Relaxed structures from a DFT study of the ligand transfer F* + BF2Cl → Cl* + BF3, which hands Cl to a top Hf atom (originally bonded to 6 F) on HfF4(100)

They can include metastable forms and reference structures, such as a clean host or a free molecule. Learned potentials proposed many of the starting structures, and made any amorphous part.

A molecule (1 B, 1 Cl and 2 F atoms), relaxed in r2SCAN+rVV10:
4
pbc="F F F"
B -0.081 -0.004 0.064
F -0.404 -1.128 0.657
F -0.807 1.065 0.284
Cl 1.292 0.067 -1.005

A slab (1 B, 1 Cl, 130 F and 32 Hf atoms), relaxed in r2SCAN+rVV10 with the first 54 atoms held:
164
Lattice="12.5099 0 0 -3.1301 12.1119 0 0 0 30" pbc="T T F"
F 6.862 3.337 6
F -0.847 4.198 6.009
F -0.958 9.393 6
F 3.844 10.254 6.009
F 12.185 1.041 6.611
F 3.534 3.062 6.595
F 4.365 7.097 6.611
F 8.224 9.118 6.595
F 9.27 5.714 6.898
F 1.45 11.769 6.898
F 7.005 0.626 7.086
F -0.815 6.682 7.086
F 9.272 3.13 7.294
F 1.452 9.186 7.294
Hf 7.364 2.529 7.61
Hf 10.753 4.718 7.566
Hf -0.456 8.585 7.61
Hf 2.933 10.774 7.566
F 1.586 2.205 8.095
F 6.276 8.261 8.095
F 4.196 5.037 8.199
F 8.885 11.093 8.199
F 5.468 2.561 8.308
F 10.158 8.617 8.308
F 11.482 2.902 8.389
F 3.661 8.958 8.389
Hf -0.117 1.059 8.47
Hf 3.429 3.119 8.461
Hf 4.573 7.115 8.47
Hf 8.118 9.175 8.461
F 7.421 4.031 8.985
F -0.319 5.206 9.028
F -0.399 10.087 8.985
F 4.371 11.262 9.028
F 1.973 4.347 9.243
F 6.662 10.404 9.243
F 10.512 0.708 9.254
F 3.602 1.217 9.28
F 8.157 1.512 9.276
F 6.129 6.044 9.302
F 2.691 6.764 9.254
F 8.292 7.274 9.28
F 0.337 7.568 9.277
F -1.691 12.1 9.302
F 9.638 5.04 9.384
F 1.818 11.096 9.384
F 0.243 1.979 10.409
F 4.248 3.604 10.396
Hf 7.881 5.522 10.368
Hf 1.084 5.927 10.354
F 4.932 8.034 10.409
F 8.938 9.661 10.396
Hf 0.06 11.578 10.368
Hf 5.774 11.983 10.354
F 7.161 0.332 11.415
F 8.686 3.893 11.42
F 0.612 4.2 11.445
F 6.296 4.595 11.417
F 2.776 5.395 11.41
F -0.659 6.362 11.419
F -1.546 10.66 11.408
F 7.461 11.456 11.436
F 4.664 0.41 11.486
F 2.282 0.917 11.52
F 9.429 1.512 11.509
F 9.357 6.435 11.511
F 6.979 6.979 11.521
F 1.63 7.567 11.523
F 0.82 9.969 11.464
F 5.296 10.263 11.472
Hf 0.917 2.271 12.335
Hf 4.386 4.428 12.308
F 4.687 6.447 12.321
Hf 5.605 8.322 12.336
Hf 9.077 10.481 12.314
F -0.006 0.387 12.363
F 2.791 3.075 12.363
F 7.471 9.138 12.364
F 5.182 2.575 12.742
F 11.422 2.567 12.699
F 3.616 8.634 12.731
F 9.863 8.632 12.727
F 2.495 10.814 13.025
Hf 5.948 0.709 13.109
Hf 9.431 2.878 13.103
F 10.371 4.754 13.075
Hf 10.657 6.773 13.125
F -0.271 8.129 13.081
Hf 1.608 8.926 13.125
F 7.564 2.054 13.179
F 8.086 4.282 13.844
F 0.889 3.629 13.914
F 5.665 4.784 13.928
F 3.16 4.917 13.949
F -2.11 10.812 13.917
F 4.468 11.786 13.9
F 3.986 0.494 13.954
F 9.751 0.936 13.965
F 1.611 1.227 14.033
F -0.206 5.816 13.966
F 8.734 6.639 13.979
F 6.277 7.251 14.033
F 5.627 9.639 13.987
F 7.883 10.901 14.035
F 1.913 7.069 14.059
F 0.257 10.207 14.058
F 6.022 1.338 15.05
F 10.131 3.155 15.023
F 2.382 9.327 15.011
Hf 6.102 11.35 15.041
Hf 1.446 5.258 15.086
Hf 7.187 5.674 15.064
F -1.717 7.533 15.08
Hf -0.668 11.739 15.094
F 2.294 3.642 16.033
F 6.849 3.787 15.963
F 8.281 0.775 16.087
F -0.196 4.423 16.112
F 8.971 5.2 16.071
F -2.45 12.105 16.105
F 0.564 6.8 16.232
F -1.145 9.954 16.24
F 4.539 10.481 16.189
F 1.056 11.275 16.212
F 5.53 5.891 16.301
F 7.594 7.264 16.31
F 6.945 9.808 16.268
F 10.568 0.081 16.404
F 2.835 1.175 16.418
F 2.881 6.009 16.387
Hf 6.878 2.01 16.975
Hf 10.45 4.104 16.976
Hf -0.875 8.035 17.008
F 3.476 8.275 17.016
Hf 2.64 10.177 16.964
F 11.552 2.306 17.113
F 4.893 2.516 17.069
F 8.83 2.841 17.236
F 6.182 0.078 17.338
F 10.902 6.105 17.338
F 0.953 9.001 17.25
F 9.6 8.334 17.37
Hf 12.03 0.48 17.785
Hf 4.243 6.557 17.841
Hf 7.665 8.755 17.834
Hf 2.91 2.701 17.874
F 5.723 8.034 17.861
F 8.844 10.573 17.936
F 3.912 4.538 18.155
F 7.58 4.917 18.283
F 1.279 1.189 18.373
F 1.446 3.754 18.5
F 6.881 2.144 18.839
F 10.554 4.025 18.84
F 2.83 10.066 18.823
F -0.836 8.146 18.881
F 7.872 7.038 19.042
F 5.805 5.965 19.225
B 7.241 5.704 19.338
F 3.197 6.925 19.345
F 11.037 0.627 19.363
F 3.645 1.932 19.422
F 7.077 9.574 19.42
Cl 7.682 5.169 20.957

A slab (1 B, 1 Cl, 130 F and 32 Hf atoms), relaxed in r2SCAN+rVV10 with the first 54 atoms held:
164
Lattice="12.5099 0 0 -3.1301 12.1119 0 0 0 30" pbc="T T F"
F 6.862 3.337 6
F -0.847 4.198 6.009
F -0.958 9.393 6
F 3.844 10.254 6.009
F 12.185 1.041 6.611
F 3.534 3.062 6.595
F 4.365 7.097 6.611
F 8.224 9.118 6.595
F 9.27 5.714 6.898
F 1.45 11.769 6.898
F 7.005 0.626 7.086
F -0.815 6.682 7.086
F 9.272 3.13 7.294
F 1.452 9.186 7.294
Hf 7.364 2.529 7.61
Hf 10.753 4.718 7.566
Hf -0.456 8.585 7.61
Hf 2.933 10.774 7.566
F 1.586 2.205 8.095
F 6.276 8.261 8.095
F 4.196 5.037 8.199
F 8.885 11.093 8.199
F 5.468 2.561 8.308
F 10.158 8.617 8.308
F 11.482 2.902 8.389
F 3.661 8.958 8.389
Hf -0.117 1.059 8.47
Hf 3.429 3.119 8.461
Hf 4.573 7.115 8.47
Hf 8.118 9.175 8.461
F 7.421 4.031 8.985
F -0.319 5.206 9.028
F -0.399 10.087 8.985
F 4.371 11.262 9.028
F 1.973 4.347 9.243
F 6.662 10.404 9.243
F 10.512 0.708 9.254
F 3.602 1.217 9.28
F 8.157 1.512 9.276
F 6.129 6.044 9.302
F 2.691 6.764 9.254
F 8.292 7.274 9.28
F 0.337 7.568 9.277
F -1.691 12.1 9.302
F 9.638 5.04 9.384
F 1.818 11.096 9.384
F 0.243 1.979 10.409
F 4.248 3.604 10.396
Hf 7.881 5.522 10.368
Hf 1.084 5.927 10.354
F 4.932 8.034 10.409
F 8.938 9.661 10.396
Hf 0.06 11.578 10.368
Hf 5.774 11.983 10.354
F 7.158 0.323 11.417
F 8.676 3.902 11.442
F 6.29 4.597 11.417
F 2.779 5.397 11.412
F -0.668 6.362 11.404
F -1.538 10.659 11.409
F 7.466 11.455 11.418
F 4.666 0.403 11.494
F 2.288 0.924 11.519
F 9.43 1.508 11.523
F 0.611 4.203 11.451
F 9.352 6.44 11.506
F 6.978 6.978 11.526
F 1.621 7.563 11.525
F 0.834 9.972 11.467
F 5.297 10.261 11.455
F 0.001 0.39 12.347
Hf 0.915 2.273 12.334
Hf 4.386 4.429 12.313
F 4.689 6.449 12.336
Hf 5.603 8.326 12.334
Hf 9.074 10.484 12.31
F 2.788 3.082 12.369
F 7.47 9.14 12.369
F 5.175 2.577 12.749
F 11.422 2.57 12.708
F 3.604 8.631 12.709
F 9.861 8.63 12.722
Hf 5.954 0.709 13.11
Hf 9.429 2.873 13.121
F 10.353 4.757 13.081
Hf 10.657 6.772 13.108
F -0.268 8.13 13.073
Hf 1.612 8.926 13.131
F 2.504 10.812 13.052
F 7.555 2.063 13.151
F 0.894 3.62 13.928
F 8.085 4.251 13.915
F 5.679 4.787 13.932
F -0.196 5.798 13.928
F 5.582 9.664 13.94
F -2.114 10.813 13.916
F 4.465 11.814 13.927
F 3.998 0.509 13.968
F 9.741 0.965 14.014
F 1.603 1.222 14.031
F 3.166 4.92 13.965
F 8.721 6.627 13.987
F 6.275 7.271 14.049
F 0.268 10.221 14.047
F 7.871 10.957 13.983
F 1.915 7.062 14.052
F 10.148 3.179 15.042
F -1.707 7.511 15.037
F 2.385 9.295 15.038
F 6.045 1.377 15.054
Hf 1.432 5.267 15.08
Hf 7.178 5.695 15.077
Hf 6.109 11.326 15.064
Hf -0.671 11.741 15.087
F 2.301 3.667 16.047
F 7.005 9.72 16.041
F 8.296 0.775 16.127
F 6.811 3.835 16.051
F -0.194 4.426 16.13
F 8.944 5.199 16.118
F -2.459 12.085 16.131
F 0.516 6.807 16.196
F -1.086 9.99 16.209
F 4.533 10.48 16.197
F 1.098 11.296 16.203
F 5.473 5.899 16.283
F 2.808 1.166 16.411
F 2.825 6.064 16.419
F 7.544 7.233 16.39
F 7.437 12.107 16.471
Hf 6.863 2.012 16.964
F 4.856 2.458 17.037
Hf 10.454 4.106 16.982
Hf -0.928 8.061 16.977
Hf 2.637 10.178 16.985
F 11.521 2.279 17.122
F 3.574 8.303 17.114
F 9.569 8.47 17.072
F 0.956 8.977 17.244
F 8.806 2.868 17.26
F 10.875 6.127 17.344
F 6.208 0.092 17.407
Hf 12.02 0.448 17.83
Hf 7.644 8.804 17.837
Hf 2.886 2.676 17.867
Hf 4.218 6.515 17.851
F 3.928 4.505 18.117
F 5.822 7.721 18.131
F 8.937 10.565 18.139
F 1.277 1.202 18.376
F 1.462 3.771 18.515
F 7.72 5.156 18.479
F 6.511 10.143 18.6
F 6.787 2.42 18.809
F -0.981 8.252 18.841
F 10.55 4.031 18.851
F 2.726 10.087 18.853
F 11.09 0.743 19.427
F 3.656 1.967 19.43
F 3.267 6.832 19.43
F 8.165 7.781 19.354
F 5.769 5.572 19.506
B 7.068 5.212 19.619
Cl 7.745 4.849 21.14

A slab (1 B, 1 Cl, 130 F and 32 Hf atoms), relaxed in r2SCAN+rVV10 with the first 54 atoms held:
164
Lattice="12.5099 0 0 -3.1301 12.1119 0 0 0 30" pbc="T T F"
F 6.862 3.337 6
F -0.847 4.198 6.009
F -0.958 9.393 6
F 3.844 10.254 6.009
F 12.185 1.041 6.611
F 3.534 3.062 6.595
F 4.365 7.097 6.611
F 8.224 9.118 6.595
F 9.27 5.714 6.898
F 1.45 11.769 6.898
F 7.005 0.626 7.086
F -0.815 6.682 7.086
F 9.272 3.13 7.294
F 1.452 9.186 7.294
Hf 7.364 2.529 7.61
Hf 10.753 4.718 7.566
Hf -0.456 8.585 7.61
Hf 2.933 10.774 7.566
F 1.586 2.205 8.095
F 6.276 8.261 8.095
F 4.196 5.037 8.199
F 8.885 11.093 8.199
F 5.468 2.561 8.308
F 10.158 8.617 8.308
F 11.482 2.902 8.389
F 3.661 8.958 8.389
Hf -0.117 1.059 8.47
Hf 3.429 3.119 8.461
Hf 4.573 7.115 8.47
Hf 8.118 9.175 8.461
F 7.421 4.031 8.985
F -0.319 5.206 9.028
F -0.399 10.087 8.985
F 4.371 11.262 9.028
F 1.973 4.347 9.243
F 6.662 10.404 9.243
F 10.512 0.708 9.254
F 3.602 1.217 9.28
F 8.157 1.512 9.276
F 6.129 6.044 9.302
F 2.691 6.764 9.254
F 8.292 7.274 9.28
F 0.337 7.568 9.277
F -1.691 12.1 9.302
F 9.638 5.04 9.384
F 1.818 11.096 9.384
F 0.243 1.979 10.409
F 4.248 3.604 10.396
Hf 7.881 5.522 10.368
Hf 1.084 5.927 10.354
F 4.932 8.034 10.409
F 8.938 9.661 10.396
Hf 0.06 11.578 10.368
Hf 5.774 11.983 10.354
F 7.16 0.312 11.423
F 6.288 4.599 11.412
F 2.78 5.4 11.414
F -0.671 6.363 11.398
F -1.538 10.659 11.41
F 7.467 11.457 11.415
F 4.667 0.402 11.496
F 2.29 0.925 11.517
F 9.434 1.51 11.522
F 8.671 3.909 11.457
F 0.609 4.204 11.45
F 9.351 6.438 11.509
F 6.979 6.98 11.522
F 1.618 7.562 11.527
F 0.835 9.974 11.47
F 5.299 10.26 11.452
F 0.003 0.389 12.345
Hf 0.916 2.274 12.333
Hf 4.387 4.431 12.313
F 4.69 6.451 12.344
Hf 5.602 8.329 12.333
Hf 9.072 10.484 12.311
F 2.787 3.086 12.367
F 7.468 9.142 12.37
F 5.169 2.577 12.744
F 11.423 2.566 12.719
F 3.602 8.633 12.706
F 9.855 8.626 12.725
Hf 5.951 0.712 13.112
F 7.552 2.063 13.128
Hf 9.43 2.867 13.126
F 10.352 4.753 13.089
Hf 10.663 6.769 13.103
F -0.267 8.132 13.072
Hf 1.613 8.927 13.136
F 2.503 10.812 13.059
F 0.899 3.619 13.926
F 5.699 4.782 13.919
F -0.186 5.797 13.912
F 5.567 9.672 13.936
F -2.119 10.809 13.916
F 4.007 0.508 13.981
F 9.724 0.966 14.022
F 1.609 1.22 14.025
F 8.094 4.22 13.968
F 3.176 4.921 13.971
F 8.729 6.604 13.998
F 6.296 7.282 14.041
F 7.86 10.968 13.976
F 4.444 11.822 13.959
F 1.923 7.063 14.051
F 0.268 10.219 14.053
F 6.053 1.429 15.048
F -1.708 7.502 15.028
F 10.149 3.177 15.054
Hf 1.435 5.27 15.08
Hf 7.181 5.699 15.079
F 2.388 9.288 15.052
Hf 6.101 11.321 15.077
Hf -0.678 11.74 15.089
F 2.299 3.668 16.043
F 7.009 9.708 16.014
F 8.292 0.783 16.145
F 6.774 3.882 16.112
F -0.194 4.426 16.118
F -2.469 12.095 16.118
F 8.913 5.192 16.189
F 5.423 5.953 16.198
F 0.502 6.815 16.18
F -1.098 9.994 16.208
F 4.527 10.463 16.219
F 1.091 11.296 16.208
F 2.799 1.164 16.408
F 2.796 6.075 16.443
F 7.534 7.207 16.417
F 7.431 12.095 16.473
Hf 6.847 2.024 16.963
F 4.837 2.456 17.037
Hf 10.465 4.096 16.984
Hf -0.943 8.061 16.972
F 9.557 8.463 17.04
Hf 2.622 10.181 17.003
F 11.521 2.263 17.103
F 3.519 8.293 17.219
F 0.937 8.98 17.245
F 8.786 2.888 17.295
F 10.878 6.117 17.341
F 6.201 0.105 17.397
Hf 12.015 0.437 17.833
Hf 4.261 6.494 17.828
Hf 7.641 8.816 17.84
Hf 2.859 2.666 17.868
F 3.861 4.5 18.109
F 5.823 7.762 18.114
F 8.962 10.561 18.128
F 1.278 1.169 18.381
F 1.403 3.732 18.496
F 6.518 10.198 18.548
F 6.736 2.448 18.812
F 10.619 4.001 18.847
F 6.143 5.345 18.815
F -0.995 8.241 18.836
F 2.658 10.14 18.874
F 11.085 0.733 19.429
F 3.642 1.97 19.43
F 8.22 7.906 19.387
F 3.638 6.733 19.579
B 6.43 4.709 19.998
Cl 8.053 4.729 20.542
F 5.415 4.239 20.65

A slab (1 B, 1 Cl, 130 F and 32 Hf atoms), relaxed in r2SCAN+rVV10 with the first 54 atoms held:
164
Lattice="12.5099 0 0 -3.1301 12.1119 0 0 0 30" pbc="T T F"
F 6.862 3.337 6
F -0.847 4.198 6.009
F -0.958 9.393 6
F 3.844 10.254 6.009
F 12.185 1.041 6.611
F 3.534 3.062 6.595
F 4.365 7.097 6.611
F 8.224 9.118 6.595
F 9.27 5.714 6.898
F 1.45 11.769 6.898
F 7.005 0.626 7.086
F -0.815 6.682 7.086
F 9.272 3.13 7.294
F 1.452 9.186 7.294
Hf 7.364 2.529 7.61
Hf 10.753 4.718 7.566
Hf -0.456 8.585 7.61
Hf 2.933 10.774 7.566
F 1.586 2.205 8.095
F 6.276 8.261 8.095
F 4.196 5.037 8.199
F 8.885 11.093 8.199
F 5.468 2.561 8.308
F 10.158 8.617 8.308
F 11.482 2.902 8.389
F 3.661 8.958 8.389
Hf -0.117 1.059 8.47
Hf 3.429 3.119 8.461
Hf 4.573 7.115 8.47
Hf 8.118 9.175 8.461
F 7.421 4.031 8.985
F -0.319 5.206 9.028
F -0.399 10.087 8.985
F 4.371 11.262 9.028
F 1.973 4.347 9.243
F 6.662 10.404 9.243
F 10.512 0.708 9.254
F 3.602 1.217 9.28
F 8.157 1.512 9.276
F 6.129 6.044 9.302
F 2.691 6.764 9.254
F 8.292 7.274 9.28
F 0.337 7.568 9.277
F -1.691 12.1 9.302
F 9.638 5.04 9.384
F 1.818 11.096 9.384
F 0.243 1.979 10.409
F 4.248 3.604 10.396
Hf 7.881 5.522 10.368
Hf 1.084 5.927 10.354
F 4.932 8.034 10.409
F 8.938 9.661 10.396
Hf 0.06 11.578 10.368
Hf 5.774 11.983 10.354
F 7.158 0.326 11.41
F 8.682 3.9 11.431
F 0.613 4.201 11.446
F 6.295 4.597 11.418
F 2.778 5.397 11.411
F -0.659 6.364 11.42
F -1.546 10.66 11.408
F 7.461 11.455 11.436
F 4.661 0.408 11.488
F 2.282 0.917 11.519
F 9.431 1.513 11.507
F 9.359 6.437 11.509
F 6.979 6.98 11.52
F 1.627 7.567 11.522
F 0.82 9.968 11.462
F 5.297 10.262 11.471
Hf 0.917 2.272 12.335
Hf 4.386 4.428 12.31
F 4.689 6.447 12.327
Hf 5.605 8.322 12.335
Hf 9.077 10.481 12.313
F -0.007 0.388 12.365
F 2.791 3.076 12.363
F 7.471 9.138 12.363
F 5.181 2.575 12.736
F 11.422 2.571 12.694
F 3.615 8.634 12.728
F 9.863 8.631 12.731
F 2.497 10.813 13.026
Hf 5.95 0.71 13.105
Hf 9.432 2.876 13.107
F 10.361 4.757 13.082
Hf 10.656 6.772 13.127
F -0.271 8.128 13.091
Hf 1.609 8.925 13.123
F 7.566 2.051 13.155
F 0.889 3.626 13.916
F 8.081 4.256 13.881
F 5.672 4.779 13.932
F -2.112 10.811 13.917
F 4.466 11.79 13.902
F 3.998 0.499 13.966
F 9.75 0.935 13.966
F 1.616 1.223 14.031
F 3.164 4.914 13.954
F -0.203 5.813 13.958
F 8.723 6.633 13.972
F 6.28 7.258 14.033
F 5.624 9.641 13.982
F 0.258 10.215 14.047
F 7.882 10.9 14.034
F 1.918 7.064 14.054
F 6.041 1.373 15.038
F 10.145 3.154 15.022
F 2.375 9.32 15.011
Hf 6.101 11.347 15.041
Hf 1.446 5.26 15.086
Hf 7.185 5.682 15.068
F -1.728 7.519 15.085
Hf -0.667 11.736 15.092
F 2.286 3.64 16.031
F 6.832 3.836 16.038
F 8.283 0.77 16.088
F -0.201 4.435 16.114
F 8.981 5.205 16.063
F -2.448 12.095 16.105
F 0.555 6.807 16.219
F -1.14 9.945 16.231
F 4.537 10.476 16.183
F 1.056 11.268 16.213
F 5.496 5.934 16.273
F 7.589 7.25 16.338
F 6.942 9.799 16.261
F 10.569 0.072 16.403
F 2.828 1.17 16.417
F 2.866 6.012 16.4
Hf 6.88 2.011 16.971
Hf 10.451 4.104 16.98
Hf -0.879 8.033 17.013
F 3.49 8.271 17.016
Hf 2.641 10.172 16.963
F 11.562 2.302 17.084
F 4.891 2.483 17.06
F 8.839 2.833 17.224
F 6.184 0.078 17.323
F 0.955 8.996 17.259
F 10.899 6.106 17.36
F 9.595 8.344 17.369
Hf 12.03 0.486 17.78
Hf 4.245 6.548 17.847
Hf 7.658 8.768 17.842
Hf 2.912 2.697 17.869
F 5.721 8.029 17.889
F 8.847 10.578 17.942
F 3.939 4.52 18.108
F 1.276 1.195 18.372
F 7.812 4.912 18.4
F 1.464 3.763 18.507
F 6.879 2.156 18.834
F 10.607 3.988 18.839
F 2.839 10.088 18.823
F -0.839 8.155 18.886
F 5.874 5.879 19.105
F 7.886 7.088 19.081
F 11.029 0.643 19.353
F 3.646 1.938 19.423
B 7.312 5.725 19.363
F 7.044 9.624 19.401
Cl 2.971 6.954 19.728
F 7.527 5.425 20.629

A slab (1 B, 1 Cl, 130 F and 32 Hf atoms), relaxed in r2SCAN+rVV10 with the first 54 atoms held:
164
Lattice="12.5099 0 0 -3.1301 12.1119 0 0 0 30" pbc="T T F"
F 6.862 3.337 6
F -0.847 4.198 6.009
F -0.958 9.393 6
F 3.844 10.254 6.009
F 12.185 1.041 6.611
F 3.534 3.062 6.595
F 4.365 7.097 6.611
F 8.224 9.118 6.595
F 9.27 5.714 6.898
F 1.45 11.769 6.898
F 7.005 0.626 7.086
F -0.815 6.682 7.086
F 9.272 3.13 7.294
F 1.452 9.186 7.294
Hf 7.364 2.529 7.61
Hf 10.753 4.718 7.566
Hf -0.456 8.585 7.61
Hf 2.933 10.774 7.566
F 1.586 2.205 8.095
F 6.276 8.261 8.095
F 4.196 5.037 8.199
F 8.885 11.093 8.199
F 5.468 2.561 8.308
F 10.158 8.617 8.308
F 11.482 2.902 8.389
F 3.661 8.958 8.389
Hf -0.117 1.059 8.47
Hf 3.429 3.119 8.461
Hf 4.573 7.115 8.47
Hf 8.118 9.175 8.461
F 7.421 4.031 8.985
F -0.319 5.206 9.028
F -0.399 10.087 8.985
F 4.371 11.262 9.028
F 1.973 4.347 9.243
F 6.662 10.404 9.243
F 10.512 0.708 9.254
F 3.602 1.217 9.28
F 8.157 1.512 9.276
F 6.129 6.044 9.302
F 2.691 6.764 9.254
F 8.292 7.274 9.28
F 0.337 7.568 9.277
F -1.691 12.1 9.302
F 9.638 5.04 9.384
F 1.818 11.096 9.384
F 0.243 1.979 10.409
F 4.248 3.604 10.396
Hf 7.881 5.522 10.368
Hf 1.084 5.927 10.354
F 4.932 8.034 10.409
F 8.938 9.661 10.396
Hf 0.06 11.578 10.368
Hf 5.774 11.983 10.354
F 7.157 0.317 11.411
F 8.68 3.904 11.439
F 0.613 4.202 11.446
F 6.293 4.6 11.415
F 2.78 5.399 11.412
F -0.66 6.365 11.42
F -1.546 10.662 11.409
F 7.463 11.456 11.434
F 4.66 0.408 11.49
F 2.282 0.919 11.518
F 9.434 1.513 11.505
F 9.361 6.437 11.507
F 6.98 6.982 11.518
F 1.625 7.566 11.526
F 0.817 9.966 11.464
F 5.3 10.261 11.47
Hf 0.917 2.272 12.335
Hf 4.386 4.429 12.311
F 4.692 6.448 12.335
Hf 5.606 8.323 12.334
Hf 9.076 10.481 12.314
F -0.006 0.389 12.368
F 2.79 3.079 12.365
F 7.472 9.14 12.366
F 5.179 2.574 12.728
F 11.422 2.573 12.694
F 3.614 8.633 12.724
F 9.864 8.63 12.73
F 2.496 10.813 13.02
Hf 5.949 0.711 13.104
F 7.567 2.044 13.135
Hf 9.433 2.873 13.111
F 10.353 4.757 13.089
Hf 10.657 6.771 13.126
F -0.27 8.128 13.099
Hf 1.61 8.925 13.126
F 0.889 3.623 13.918
F 8.074 4.23 13.908
F 5.683 4.771 13.926
F -2.112 10.808 13.917
F 4.448 11.791 13.923
F 4.008 0.499 13.978
F 9.743 0.932 13.968
F 1.623 1.22 14.028
F 3.169 4.916 13.96
F -0.201 5.809 13.95
F 8.715 6.629 13.962
F 6.293 7.269 14.029
F 5.613 9.647 13.977
F 7.878 10.907 14.032
F 1.921 7.065 14.06
F 0.261 10.217 14.05
F 6.051 1.415 15.028
F 10.151 3.148 15.025
F 2.385 9.325 15.013
Hf 6.097 11.344 15.044
Hf 1.444 5.259 15.088
Hf 7.187 5.687 15.065
F -1.739 7.512 15.084
Hf -0.669 11.734 15.095
F 2.287 3.636 16.028
F 8.994 5.206 16.042
F 8.281 0.779 16.086
F 6.819 3.89 16.113
F -0.202 4.437 16.114
F -2.456 12.095 16.1
F 5.449 5.979 16.192
F 0.538 6.811 16.208
F 6.96 9.768 16.223
F -1.143 9.944 16.23
F 4.55 10.471 16.206
F 1.056 11.268 16.218
F 10.549 0.041 16.429
F 2.82 1.163 16.421
F 2.834 6.013 16.431
F 7.584 7.218 16.378
Hf 6.875 2.019 16.967
F 11.559 2.283 17.038
F 4.882 2.472 17.045
Hf 10.452 4.102 16.985
Hf -0.887 8.031 17.014
F 3.481 8.267 17.041
Hf 2.64 10.17 16.969
F 8.837 2.837 17.231
F 6.189 0.083 17.32
F 0.952 8.993 17.253
F 10.894 6.103 17.375
F 9.59 8.343 17.362
Hf 12.028 0.489 17.78
Hf 4.269 6.536 17.831
Hf 7.652 8.786 17.839
Hf 2.911 2.696 17.867
F 5.724 8.026 17.892
F 8.871 10.578 17.946
F 3.948 4.513 18.095
F 1.272 1.204 18.374
F 1.474 3.772 18.509
F 8.098 4.982 18.493
F 6.86 2.199 18.827
F 10.707 3.935 18.83
F 2.805 10.098 18.832
F 6.002 5.775 18.906
F -0.84 8.156 18.886
F 7.882 7.162 19.139
F 6.973 9.724 19.323
F 11.026 0.655 19.35
F 3.655 1.939 19.417
B 7.398 5.75 19.363
Cl 3.134 6.949 19.797
F 7.462 5.479 20.651
